* a stack of monoclinic HfO2(010) between Mo(110) electrodes with 5.6 more O per nm², interface 1: r²SCAN (remark: one small model of the interface; the same calculation in HSE06 failed its lab check) conduction band offset between the metal Fermi level and the oxide, E_CBM − EF 1.32 eV
* a stack of orthorhombic Hf0.5Zr0.5O2 between TiN(111) electrodes, interface 2: GGA-PBEsol (remark: one small model of the interface; the same calculation in HSE06 failed its lab check) conduction band offset between the metal Fermi level and the oxide, E_CBM − EF 0.43 eV
* MIM capacitor stack with an amorphous Ta2O5 dielectric and TiN(001) electrodes, interface #2: GGA-PBEsol (remark: one small model of the interface; the same calculation in HSE06 failed its lab check) conduction band offset between the metal Fermi level and the oxide, E_CBM − EF 0.56 eV
* a stack of amorphous Al2O3 between Mo(110) electrodes, interface 1: r²SCAN (remark: one small model of the interface; the same calculation in HSE06 failed its lab check) conduction band offset between the metal Fermi level and the oxide, E_CBM − EF 1.53 eV